Simulation summary

- InGa4AsBi4 in R3m: DFT-PBEsol lowest optical-branch frequency at the BZ center (negative for an imaginary mode) 19.62 cm-1
- ZrSe2 in P6_3mc, on the lattice of TiSe2: DFT (LDA) lowest optical-branch frequency at the BZ center (negative for an imaginary mode) 32.12 cm-1
- Zr8Co2CuNi in P422: PET-OMat-S (machine-learned potential) lowest optical-branch frequency at the BZ center (negative for an imaginary mode) 78.73 cm-1
- SrMg2P2O8 in P-3: DFT-PBEsol lowest optical-branch frequency at the BZ center (negative for an imaginary mode) 75.17 cm-1, ⟨ε∞⟩ 2.467, directionally averaged lattice thermal conductivity κL at 300 K 1.664 W/(m·K), κL perpendicular to c at 300 K 1.688 W/(m·K), lattice thermal conductivity κL along c at 300 K 1.615 W/(m·K), direction-averaged lattice contribution to the thermal conductivity at 300 K with every element isotopically pure 1.666 W/(m·K)
- SrCdCu4O6 in Pmm2, +2.4% biaxial strain in the (001) plane: DFT-PBEsol lowest optical-branch frequency at the BZ center (negative for an imaginary mode) 52.58 cm-1
- BaGaSb in P3m1: DFT (LDA) lowest optical-branch frequency at the BZ center (negative for an imaginary mode) 104.5 cm-1
- Cs2SF4Cl2 in I4/m: DFT-PBEsol lowest optical-branch frequency at the BZ center (negative for an imaginary mode) 11.52 cm-1, ⟨ε∞⟩ 2.526, directionally averaged long-wavelength refractive index 1.589, extraordinary minus ordinary refractive index 0.192
- TaNbBi2 in Pmm2, +2% biaxial strain in the (010) plane: N12 lowest optical-branch frequency at the BZ center (negative for an imaginary mode) 40.95 cm-1
- Sc4As3Te in Cmmm: DFT-PBEsol lowest optical-branch frequency at the BZ center (negative for an imaginary mode) 91.61 cm-1, e-ph coupling constant 0.185, 300 K electron mean free path 12.76 nm
- Mg2CdZn2S5 in I-4m2, -1.5% biaxial strain in the (001) plane: DFT-PBEsol lowest optical-branch frequency at the BZ center (negative for an imaginary mode) 43.45 cm-1, ⟨ε∞⟩ 5.266, directionally averaged long-wavelength refractive index 2.295, extraordinary minus ordinary refractive index -0.006
- BeZn2Se3 in Imm2: DFT-PBEsol lowest optical-branch frequency at the BZ center (negative for an imaginary mode) 70.31 cm-1, directionally averaged lattice thermal conductivity κL at 300 K 16.92 W/(m·K), direction-averaged lattice contribution to the thermal conductivity at 300 K with every element isotopically pure 18.17 W/(m·K)
- TiWGe2Si2 in F222: PET-MAD-S 1.6 (machine-learned potential) lowest optical-branch frequency at the BZ center (negative for an imaginary mode) 126.3 cm-1
- In4GeO8 in C2/m: DFT-PBEsol lowest optical-branch frequency at the BZ center (negative for an imaginary mode) 50.79 cm-1, ⟨ε∞⟩ 4.745, directionally averaged long-wavelength refractive index 2.178
- CuAl2AsS2 in I-4m2, on the lattice of CuGa2AsS2: DFT-r2SCAN lowest optical-branch frequency at the BZ center (negative for an imaginary mode) 80.41 cm-1
- GaVO4 in I-4: DFT-PBEsol lowest optical-branch frequency at the BZ center (negative for an imaginary mode) 65.35 cm-1, ⟨ε∞⟩ 2.869, directionally averaged long-wavelength refractive index 1.694, extraordinary minus ordinary refractive index 0.009
- LiI in P-3m1: rVV10 lowest optical-branch frequency at the BZ center (negative for an imaginary mode) 45.67 cm-1